Simulation summary

AlSnF7 in Imma / the RPA on the rivals' mixture (on r²SCAN's orbitals) / energy above the rivals' mixture by the RPA: 18 meV per atom
WMoS8 in P1 / the RPA on the rivals' mixture (on r²SCAN's orbitals) / energy above the rivals' mixture by the RPA: 38 meV per atom
MoBe3 in Pm-3m, no. 221 / the RPA on the rivals' mixture (on r²SCAN's orbitals) / energy above the rivals' mixture by the RPA: 26 meV per atom
CuPN2 in I-42d / the RPA on the rivals' mixture (on r²SCAN's orbitals) / energy above the rivals' mixture by the RPA: -49 meV per atom